DFT results

tetragonal P42/nmc ZrO2 with Al substituting 6.25% of the cation sites and charge-compensating vacancies on 1.56% of the O sites (clamped to the polar phase's (001) plane at 0% biaxial strain, in its own lowest orientation, one quasi-random Zr30Al2O63 cell) was studied in GGA-PBEsol (remark: not checked against measurements), where its smallest of the three pseudocubic lattice parameters equals 5.033 Å, its intermediate pseudocubic lattice constant equals 5.056 Å and its long-axis lattice parameter of the pseudocubic cell equals 5.241 Å.
Within GGA-PBEsol, tetragonal P42/nmc ZrO2 with Ca substituting 3.12% of the cation sites and charge-compensating vacancies on 1.56% of the O sites (clamped to the polar phase's (111) plane at -1% biaxial strain, in its own lowest orientation, one quasi-random Zr31CaO63 cell) (remark: not checked against measurements) is found to have a smallest of the three pseudocubic lattice parameters of 5.071 Å, an intermediate pseudocubic lattice constant of 5.071 Å and a long-axis lattice parameter of the pseudocubic cell of 5.171 Å.